{"formula": "hematite (Fe2O3)", "xc": "HSEsol", "spin moment of Fe [μB]": 3.89, "expt.": "ordered moment = 5 μB (α, corundum, for Fe, approximate, neutron diffraction)"}